DFT results

| formula | space group | theory | atomic volume [Å³ per atom] |
|---|---|---|---|
| PbSnSeTe | P21/m | LDA | 28.6 |